Computed values

crystal	case	functional	remark	result
ligand substitution reaction [Ru(C₆H₅N₃)(H₂O)₅]³⁺ + C₆H₅N₃ → [Ru(C₆H₅N₃)₂(H₂O)₄]³⁺ + H₂O in water	ligand, in any protonation state: benzotriazole	PBE0-D3(BJ)/SMD//B3LYP-D4 with 12 explicit outer waters	the same calculation in ωB97M-V/SMD missed its lab check; the method's mean absolute error on like measurements is 3.3 log units; a structure keeps a stray imaginary mode	log10 of the binding constant at 25 °C 7.6
ligand substitution reaction [Co(H₂O)₆]³⁺ + C₃H₄N₂ → [Co(C₃H₄N₂)(H₂O)₅]³⁺ + H₂O in water	ligand, in any protonation state: imidazole	ωB97M-V/SMD//B3LYP-D4 with 12 explicit outer waters	this method missed its lab check; the method's mean absolute error on like measurements is 2.5 log units; a species may have a lower form	log10 of the binding constant at 25 °C 11.0; standard Gibbs energy of reaction at 25 °C -62.6 kJ/mol
aqueous-phase reaction of [Fe(C₂H₃O₂)(H₂O)₅]⁺ with C₂H₃O₂⁻ giving [Fe(C₂H₃O₂)₂(H₂O)₄] + H₂O	ligand, in any protonation state: acetate	ωB97M-V/SMD//B3LYP-D4 with no outer waters	this method missed its lab check; the method's mean absolute error on like measurements is 9.3 log units	log10 of the binding constant at 25 °C 5.3; standard Gibbs energy of reaction at 25 °C -30.3 kJ/mol
reaction [CuBr(H₂O)₃] + Br⁻ ⇌ [CuBr₂]⁻ + 3 H₂O in aqueous solution	-	ωB97M-V/SMD//B3LYP-D4 with 12 explicit outer waters plus a DLPNO-CCSD(T) correction found without them	the same calculation in ωB97M-V/SMD missed its lab check; the method's mean absolute error on like measurements is 2.3 log units	log10 of the binding constant at 25 °C 6.0
reaction [Co(C₂H₇NO)(H₂O)₄]³⁺ + C₂H₇NO ⇌ [Co(C₂H₇NO)₂(H₂O)₂]³⁺ + 2 H₂O in aqueous solution	ligand, in any protonation state: ethanolamine	ωB97M-V/SMD//B3LYP-D4 with no outer waters	this method missed its lab check; the method's mean absolute error on like measurements is 9.3 log units	log10 of the binding constant at 25 °C 15.0; standard Gibbs energy of reaction at 25 °C -85.5 kJ/mol
[Ce(H₂O)₈]³⁺(aq) + C₂H₆O₇P₂²⁻(aq) ⇌ [Ce(C₂H₆O₇P₂)(H₂O)₆]⁺(aq) + 2 H₂O	ligand, in any protonation state: 1-hydroxyethane-1,1-diphosphonate	PBE0-D3(BJ)/SMD//B3LYP-D4 with no outer waters	the same calculation in ωB97M-V/SMD missed its lab check; the method's mean absolute error on like measurements is 10.0 log units	log10 of the binding constant at 25 °C 15.4
the aqueous equilibrium [Rh(NH3)3(H2O)3]³⁺ + NH3 ⇌ [Rh(NH3)4(H2O)2]³⁺ + H2O	-	PBE0-D3(BJ)/SMD//B3LYP-D4 with 12 explicit outer waters	the same calculation in ωB97M-V/SMD missed its lab check; the method's mean absolute error on like measurements is 3.3 log units	log10 of the binding constant at 25 °C 10.2
displacement of one H₂O from [Co(H₂O)₆]²⁺(aq) by C₈H₄O₄²⁻(aq) to form [Co(C₈H₄O₄)(H₂O)₅](aq)	ligand, in any protonation state: phthalate	ωB97M-V/SMD//B3LYP-D4 with 12 explicit outer waters	this method missed its lab check; the method's mean absolute error on like measurements is 2.5 log units	log10 of the binding constant at 25 °C 3.1; standard Gibbs energy of reaction at 25 °C -17.6 kJ/mol
aqueous equilibrium [Hg(H₂O)₆]²⁺ + C₁₀H₁₂N₂O₈⁴⁻ ⇌ [Hg(C₁₀H₁₂N₂O₈)(H₂O)]²⁻ + 5 H₂O	ligand, in any protonation state: ethylenediaminetetraacetate	r2SCAN-D4/SMD//B3LYP-D4 with no outer waters	the same calculation in ωB97M-V/SMD missed its lab check; the method's mean absolute error on like measurements is 10.1 log units	log10 of the binding constant at 25 °C 46.0
solution-phase equilibrium C₂H₄NO₂⁻ + [Au(C₂H₅NO₂)(OH)(H₂O)₂]²⁺ ⇌ [Au(C₂H₄NO₂)₂]⁺ + 3 H₂O (solvent: water)	ligand, in any protonation state: glycinate	r2SCAN-D4/SMD//B3LYP-D4 with no outer waters	the same calculation in ωB97M-V/SMD missed its lab check; the method's mean absolute error on like measurements is 10.1 log units	log10 of the binding constant at 25 °C 37.1
[Mo(H₂O)₆]³⁺(aq) + C₂H₆O₇P₂²⁻(aq) ⇌ [Mo(C₂H₆O₇P₂)(H₂O)₄]⁺(aq) + 2 H₂O	ligand, in any protonation state: 1-hydroxyethane-1,1-diphosphonate	LC-ωPBE-D3(BJ)/SMD//B3LYP-D4 with no outer waters	the same calculation in ωB97M-V/SMD missed its lab check; the method's mean absolute error on like measurements is 10.4 log units	log10 of the binding constant at 25 °C 23.0
solution-phase equilibrium C₉H₆NO⁻ + [Co(H₂O)₆]²⁺ ⇌ [Co(C₉H₆NO)(H₂O)₄]⁺ + 2 H₂O (solvent: water)	ligand, in any protonation state: 8-hydroxyquinolinate	PBE0-D3(BJ)/SMD//B3LYP-D4 with no outer waters	the same calculation in ωB97M-V/SMD missed its lab check; the method's mean absolute error on like measurements is 10.0 log units	log10 of the binding constant at 25 °C 17.4
anation of [Mn(H₂O)₆]³⁺ by H₂PO₄⁻ in aqueous medium to yield [Mn(H₂PO₄)(H₂O)₅]²⁺ and H₂O	ligand, in any protonation state: phosphate	ωB97M-V/SMD//B3LYP-D4 with no outer waters	this method missed its lab check; the method's mean absolute error on like measurements is 9.3 log units	log10 of the binding constant at 25 °C 15.4; standard Gibbs energy of reaction at 25 °C -87.8 kJ/mol
displacement of one H₂O from [Au(CH₃N₅)(OH)(H₂O)₂]²⁺(aq) by CH₂N₅⁻(aq) to form [Au(CH₃N₅)₂(OH)₂]⁺(aq)	ligand, in any protonation state: 5-aminotetrazolate	ωB97M-V/SMD//B3LYP-D4 with no outer waters	this method missed its lab check; the method's mean absolute error on like measurements is 9.3 log units	log10 of the binding constant at 25 °C 24.7; standard Gibbs energy of reaction at 25 °C -141.0 kJ/mol
displacement of one H₂O from [Ba(H₂O)₉]²⁺(aq) by NO₃⁻(aq) to form [Ba(NO₃)(H₂O)₈]⁺(aq)	ligand, in any protonation state: nitrate	PBE0-D3(BJ)/SMD//B3LYP-D4 with 12 explicit outer waters	the same calculation in ωB97M-V/SMD missed its lab check; the method's mean absolute error on like measurements is 3.3 log units	log10 of the binding constant at 25 °C 4.5
the aqueous equilibrium [Co(C3H4N2)2(H2O)4]²⁺ + C3H4N2 ⇌ [Co(C3H4N2)3(H2O)3]²⁺ + H2O	ligand, in any protonation state: imidazole	PBE0-D3(BJ)/SMD//B3LYP-D4 with no outer waters	the same calculation in ωB97M-V/SMD missed its lab check; the method's mean absolute error on like measurements is 10.0 log units	log10 of the binding constant at 25 °C 1.9
aqueous equilibrium [Zn(C2H4NO2)2(H2O)2] + C2H4NO2⁻ ⇌ [Zn(C2H4NO2)3]⁻ + 2 H2O	ligand, in any protonation state: glycinate	r2SCAN-D4/SMD//B3LYP-D4 with 12 explicit outer waters	the same calculation in ωB97M-V/SMD missed its lab check; the method's mean absolute error on like measurements is 2.9 log units	log10 of the binding constant at 25 °C 3.1
aqueous-phase reaction of [Ru(C₂H₃O₂)₂(H₂O)₄]⁺ with C₂H₃O₂⁻ giving [Ru(C₂H₃O₂)₃(H₂O)₃] + H₂O	ligand, in any protonation state: acetate	ωB97M-V/SMD//B3LYP-D4 with no outer waters	this method missed its lab check; the method's mean absolute error on like measurements is 9.3 log units	log10 of the binding constant at 25 °C 10.7; standard Gibbs energy of reaction at 25 °C -61.3 kJ/mol
Br⁻ coordination to aqueous [Ru(H₂O)₆]²⁺ forming [RuBr(H₂O)₅]⁺ and releasing H₂O	-	r2SCAN-D4/SMD//B3LYP-D4 with no outer waters	the same calculation in ωB97M-V/SMD missed its lab check; the method's mean absolute error on like measurements is 10.1 log units	log10 of the binding constant at 25 °C 9.6
reaction [Zn(C₃H₄N₂)₂(H₂O)₄]²⁺ + C₃H₄N₂ ⇌ [Zn(C₃H₄N₂)₃(H₂O)₃]²⁺ + H₂O in aqueous solution	ligand, in any protonation state: imidazole	LC-ωPBE-D3(BJ)/SMD//B3LYP-D4 with no outer waters	the same calculation in ωB97M-V/SMD missed its lab check; the method's mean absolute error on like measurements is 10.4 log units	log10 of the binding constant at 25 °C 3.8
displacement of one H₂O from [Co(C₂H₃O₂)(H₂O)₅]²⁺(aq) by C₂H₃O₂⁻(aq) to form [Co(C₂H₃O₂)₂(H₂O)₄]⁺(aq)	ligand, in any protonation state: acetate	PBE0-D3(BJ)/SMD//B3LYP-D4 with no outer waters	the same calculation in ωB97M-V/SMD missed its lab check; the method's mean absolute error on like measurements is 10.0 log units	log10 of the binding constant at 25 °C 14.5
anation of [Ti(H₂O)₆]³⁺ by H₂PO₄⁻ in aqueous medium to yield [Ti(H₂PO₄)(H₂O)₅]²⁺ and H₂O	ligand, in any protonation state: phosphate	r2SCAN-D4/SMD//B3LYP-D4 with no outer waters	the same calculation in ωB97M-V/SMD missed its lab check; the method's mean absolute error on like measurements is 10.1 log units	log10 of the binding constant at 25 °C 10.6
reaction [Bi(C₂H₈NO)(OH)(H₂O)₅]³⁺ + C₂H₇NO ⇌ [Bi(C₂H₆NO)(C₂H₈NO)(H₂O)₄]³⁺ + 2 H₂O in aqueous solution	ligand, in any protonation state: ethanolamine	r2SCAN-D4/SMD//B3LYP-D4 with 12 explicit outer waters	the same calculation in ωB97M-V/SMD missed its lab check; the method's mean absolute error on like measurements is 2.9 log units	log10 of the binding constant at 25 °C 6.1
the aqueous equilibrium [ZnBr(H2O)5]⁺ + Br⁻ ⇌ [ZnBr2(H2O)2] + 3 H2O	-	DLPNO-CCSD(T)/CBS//B3LYP-D4 plus ωB97M-V/SMD solvation with no outer waters	the same calculation in ωB97M-V/SMD missed its lab check; the method's mean absolute error on like measurements is 9.5 log units	log10 of the binding constant at 25 °C 12.7
the aqueous equilibrium [Pd(C2H8N2)(H2O)2]²⁺ + C2H8N2 ⇌ [Pd(C2H8N2)2]²⁺ + 2 H2O	ligand, in any protonation state: ethylenediamine	ωB97M-V/C-PCM//B3LYP-D4 with no outer waters	the same calculation in ωB97M-V/SMD missed its lab check	log10 of the binding constant at 25 °C 28.0
[Ga(H₂O)₆]³⁺(aq) + C₆H₁₂NO₄⁻(aq) ⇌ [Ga(C₆H₁₂NO₄)(H₂O)₂]²⁺(aq) + 4 H₂O	ligand, in any protonation state: bicinate	r2SCAN-D4/SMD//B3LYP-D4 with 12 explicit outer waters	the same calculation in ωB97M-V/SMD missed its lab check; the method's mean absolute error on like measurements is 2.9 log units	log10 of the binding constant at 25 °C 12.2
[Mn(H₂O)₆]³⁺(aq) + C₃H₂O₄²⁻(aq) ⇌ [Mn(C₃H₂O₄)(H₂O)₄]⁺(aq) + 2 H₂O	ligand, in any protonation state: malonate	ωB97M-V/SMD//B3LYP-D4 with no outer waters	this method missed its lab check; the method's mean absolute error on like measurements is 9.3 log units	log10 of the binding constant at 25 °C 33.3; standard Gibbs energy of reaction at 25 °C -190.3 kJ/mol
[Ti(H₂O)₆]³⁺(aq) + C₃H₂O₄²⁻(aq) ⇌ [Ti(C₃H₂O₄)(H₂O)₄]⁺(aq) + 2 H₂O	ligand, in any protonation state: malonate	ωB97M-V/SMD//B3LYP-D4 with 12 explicit outer waters	this method missed its lab check; the method's mean absolute error on like measurements is 2.5 log units	log10 of the binding constant at 25 °C 10.2; standard Gibbs energy of reaction at 25 °C -58.4 kJ/mol
addition of C₃H₄N₂ to [Pb(C₃H₄N₂)(H₂O)₄]²⁺ to form [Pb(C₃H₄N₂)₂(H₂O)₄]²⁺ in aqueous solution	ligand, in any protonation state: pyrazole	r2SCAN-D4/SMD//B3LYP-D4 with no outer waters	the same calculation in ωB97M-V/SMD missed its lab check; the method's mean absolute error on like measurements is 10.1 log units	log10 of the binding constant at 25 °C -0.6
aqueous-phase ligand exchange [Sn(C₆H₄O₂)(H₂O)₂] + C₆H₄O₂²⁻ → [Sn(C₆H₄O₂)₂]²⁻ + 2 H₂O	ligand, in any protonation state: catecholate	PBE0-D3(BJ)/SMD//B3LYP-D4 with 12 explicit outer waters	the same calculation in ωB97M-V/SMD missed its lab check; the method's mean absolute error on like measurements is 3.3 log units	log10 of the binding constant at 25 °C 9.0
reaction [Ti(H₂O)₆]³⁺ + C₆H₅O₇³⁻ = [Ti(C₆H₆O₇)(OH)(H₂O)₂] + 3 H₂O in water	ligand, in any protonation state: citrate	ωB97M-V/C-PCM//B3LYP-D4 with no outer waters	the same calculation in ωB97M-V/SMD missed its lab check	log10 of the binding constant at 25 °C 53.6
anation of [Rh(H₂O)₆]³⁺ by C₃H₃N₂⁻ in aqueous medium to yield [Rh(C₃H₄N₂)(OH)(H₂O)₄]²⁺ and H₂O	ligand, in any protonation state: pyrazole	PBE0-D3(BJ)/SMD//B3LYP-D4 with no outer waters	the same calculation in ωB97M-V/SMD missed its lab check; the method's mean absolute error on like measurements is 10.0 log units	log10 of the binding constant at 25 °C 36.5